Calculated properties

When an In atom (in C10H14InO4; bonded to 4 O, and to 2 O of the surface) of the adsorbed product of the step O-H* + In(acac)3 → O-In(acac)2* + Hacac on am-InGaZnO$_{4}$ with a surface OH concentration of 6.9 per nm² (coverage 0.86 per nm²) is calculated with HSE06 ΔSCF on r2SCAN+rVV10 geometries (remark: not checked against measurements; one small patch, and a learned potential made the glass; the surface is metastable, as it has a lower form; the product may have lower forms), the core-level In 3d5/2 binding-energy shift (relative to In bonded to 6 O in gaseous In(acac)3) is -0.25 eV.